a (11$\bar{2}$3)-oriented ZrNb$_{7}$ surface [No. 166] was studied in DFT (r2SCAN), where its work function equals 3.91 eV.
Within derived from AMSET without the carriers' screening of phonons (r²SCAN's bands fitted to HSE06's, with spin-orbit coupling), and from the phonons' Boltzmann equation (r²SCAN), Cu$_{2}$CdSiTeSe$_{3}$ [No. 8] is found to have a figure of merit zT at 300 K and optimal hole doping, with κ$_{l}$ from first principles of 0.08.
Within DFT (r2SCAN), a (2 3 1)-oriented Y$_{2}$RuB$_{6}$ surface [No. 55] is found to have a surface energy γ of 2.33 J m-2.
ZrRuOsSi [No. 129] was studied in DFT (r2SCAN), where its enthalpy of formation equals -0.63 eV/atom.
Within r²SCAN+rVV10, HgTe$_{4}$ [No. 152] is found to have a net spin moment of 0.00 Bohr magnetons per atom.
Within r²SCAN+rVV10, PbSiAsO$_{6}$ [No. 149] is found to have a current spin polarisation (positive for majority spin) of 0.00 %, a square root of the Fermi-surface average of v_F² of 4.23 10⁵ m/s, a smallest unscreened plasma frequency for any polarisation direction of 2.58 eV, a ρλ product of 23.8 10⁻¹⁶ Ω m², a resistivity × electron MFP, best axis of 17.1 10⁻¹⁶ Ω m² and a product of bulk resistivity and mean free path along the least favourable axis of 29.4 10⁻¹⁶ Ω m².
Within r²SCAN with the gap of HSE06, with independent particles, KTl$_{2}$Cl$_{3}$ [No. 65] is found to have an optical constant k of the film at 193 nm of 1.34 and a refractive index n of the film at 193 nm of 1.73.
The (116) surface of CdSiAs2 [P-42c] was studied in r²SCAN+rVV10, where its surface energy γ equals 0.76 J m-2.
The (11-21) surface of HfBeGe [P-6m2] was studied in DFT-PBEsol, where its work function equals 4.13 eV.
PbGe$_{2}$Te$_{3}$ [No. 36] was studied in r²SCAN+rVV10, where its enthalpy of formation equals -0.14 eV/atom.
Within DD-r²SCANH with spin-orbit coupling, Zn$_{2}$SiS$_{2}$ [No. 44] is found to have an E$_{g}$^dir − E$_{g}$ (DD-r2SCANH) of 0.17 eV.
The (130) surface of Ti4GaN2 [Cmcm] was studied in DFT (r2SCAN), where its work function equals 3.83 eV.